Calculated properties

[r2SCAN] Sc₂Zn(010) slab in Cmcm: E_surf = 1.32 J/m²
[r2SCAN+rVV10] Ta₃S₂ in I4/mmm: compression modulus = 82 GPa